Task: estimate the r2SCAN with a full core hole result for an O atom (neighbours Ga at 1.94 Å (which has 5 O), Ga at 1.99 Å (5 O), In at 2.24 Å (5 O), In at 2.30 Å (6 O); 1.74 Å from the defect) at an O vacancy (charge +2; the missing O was bonded to 3 Ga; nearest metals Ga at 1.7 Å, Ga at 2.1 Å, Ga at 2.7 Å, Ga at 2.7 Å and In at 3.3 Å) in non-crystalline InGaZnO₄ formed by cooling at 3 kelvin per picosecond (broadened by 1 eV, energy scale aligned to the experimental peak of ZnO) (remark: such values missed their lab check; a learned potential made the glass; includes a lasting rearrangement of the glass).
Answer: rising-edge energy at 0.25 Mb in the O K-edge absorption spectrum 532.12 eV, normalized first moment of the O K-edge XAS spectrum over 528–548 eV 538.82 eV, 1st peak energy in O K-XANES (of 2 peaks) 533.8 eV and energy of the 2nd of 2 peaks in the O K-edge XANES 539.7 eV